C12H10Cl2ZnN2O4 (P-1, No. 2) by rVV10 (remark: doubtful) -> harmonic average of the effective mass of holes over crystal directions 1.560 m_0
LiCdPS4 (I-4) by PBEsol -> harmonic average of the effective mass of holes over crystal directions 0.955 m_0
Li2HCl (R-3m), +2% biaxial strain in the (0001) plane by vdW-DF-cx -> harmonic average of the effective mass of holes over crystal directions 0.850 m_0, E_strain 2.514 meV atom⁻¹, average in-plane stress (tensile positive) 1.558 GPa
Sr2ZrPbO6 (Pmma) by PBEsol -> harmonic average of the effective mass of holes over crystal directions 2.501 m_0, highest phonon frequency at q = 0 for the cell used in the calculation 720.4 cm-1, energy relative to the ordered C2/m structure 2.417 meV atom⁻¹